DFT results

a-InGaZnO4, Zn atom (bonded to 6 O at 1.95 to 2.27 Å), quenched structure 7, no defects; LAK on r2SCAN geometries (remark: such values missed their lab check; a learned potential made the glass); C_Q(⁶⁷Zn) -19.3 MHz